First-principles data

Task: estimate the CCSD(T)//ωB97X-D3(BJ) result for the gas-phase ion-pair formation e⁻ + InMeI2 → InMeI⁺ + I⁻ + e⁻ (remark: not checked against measurements).
Answer: thermochemical threshold at 0 K 6.53 eV

Q: What does LAK on r²SCAN geometries give for an O atom (neighbours Ga at 1.88 Å (which has 3 O), Ga at 1.93 Å (5 O), Ga at 1.98 Å (5 O), Ga at 2.27 Å (5 O); 2.89 Å from the defect) at interstitial H (charge -1; as H on metal; nearest metals Ga at 1.5 Å, Ga at 2.9 Å, Ga at 2.9 Å, Ga at 3.0 Å and Ga at 3.0 Å) in amorphous Ga2O3 (remark: such values missed their lab check; a learned potential made the glass; usually not the lowest form at this charge; includes a lasting rearrangement of the glass)?
A: The ¹⁷O NMR quadrupolar coupling parameter C_Q is 3.10 MHz and the EFG tensor asymmetry is 0.42.

Task: estimate the r²SCAN+rVV10 result for the reaction Ru(tmm)(CO)3 → Ru(tmm)(CO)2* + CO (Ru(tmm)(CO)3 = tricarbonyl(trimethylenemethane)ruthenium) at a full inhibitor layer of pivalic acid (bound by tBuCOOH + OH* → C5H9O2* + H2O; 2.8 per nm²), less one molecule per cell, on amorphous SiO₂ film surface with an areal OH density of 4.1/nm² (simulation cell cross-section 1.45 nm²) (remark: one patch of a glass that a learned potential made; the slab has a lower form).
Answer: Bader charge of the reacting O atom at the transition state -1.44 e, Bader charge of the reacting Ru atom at the transition state 0.87 e and Bader charge of the reacting C atom at the transition state 1.17 e

Q: What does scalar-relativistic r²SCAN give for an isolated neutral Se–Ta atom pair (energetically lowest electronic state obtained)?
A: The HOMO level at 1.4 Å separation is -4.39 eV, the HOMO level at 1.5 Å separation is -4.26 eV, the HOMO level at 1.6 Å separation is -4.12 eV, the HOMO level at 1.8 Å separation is -4.16 eV and the HOMO level at 2 Å separation is -4.39 eV.